Calculated properties

Within DFT (PBEsol), rhombohedral Pt3Te2 [R32] is found to have a ρ0λ within the basal plane of 22.56 10⁻¹⁶ Ω m², an out-of-plane (c-axis) ρλ product of 24.14 10⁻¹⁶ Ω m², a VRH Poisson's ratio of 0.361, a polycrystalline longitudinal elastic wave velocity vl of 3.597 km s⁻¹, a speed of sound (shear waves, polycrystal) of 1.676 km s⁻¹ and a Debye characteristic temperature from elastic data of 204.3 K.
rhombohedral ZnNiPtLa [R3m] was studied in r2SCAN meta-GGA, where its ρ0λ within the basal plane equals 14.23 10⁻¹⁶ Ω m² and its out-of-plane (c-axis) ρλ product equals 24.78 10⁻¹⁶ Ω m².
TiNbAl [P63/mmc] was studied in DFT (PBEsol), where its ρ0λ within the basal plane equals 24.36 10⁻¹⁶ Ω m², its out-of-plane (c-axis) ρλ product equals 13.20 10⁻¹⁶ Ω m², its VRH Poisson's ratio equals 0.267, its polycrystalline longitudinal elastic wave velocity vl equals 6.710 km s⁻¹, its speed of sound (shear waves, polycrystal) equals 3.785 km s⁻¹ and its Debye characteristic temperature from elastic data equals 494.0 K.
RhNiSi2 [P4mm] was studied in r2SCAN meta-GGA, where its ρ0λ within the basal plane equals 14.19 10⁻¹⁶ Ω m² and its out-of-plane (c-axis) ρλ product equals 12.41 10⁻¹⁶ Ω m².
Within DFT (PBEsol), tetragonal PdNbTiHf [P4mm] is found to have a ρ0λ within the basal plane of 8.379 10⁻¹⁶ Ω m², a VRH Poisson's ratio of 0.344, a polycrystalline longitudinal elastic wave velocity vl of 4.692 km s⁻¹, a speed of sound (shear waves, polycrystal) of 2.289 km s⁻¹ and a Debye characteristic temperature from elastic data of 296.8 K.
Within r2SCAN meta-GGA, WTaMoRu [P4mm] is found to have a ρ0λ within the basal plane of 13.31 10⁻¹⁶ Ω m² and an out-of-plane (c-axis) ρλ product of 17.53 10⁻¹⁶ Ω m².
rhombohedral SnRh2Ba [R-3m] was studied in r2SCAN meta-GGA, where its ρ0λ within the basal plane equals 9.782 10⁻¹⁶ Ω m².
tetragonal Nb2V [I4/mmm] was studied in DFT (PBEsol), where its ρ0λ within the basal plane equals 4.148 10⁻¹⁶ Ω m² and its out-of-plane (c-axis) ρλ product equals 5.821 10⁻¹⁶ Ω m².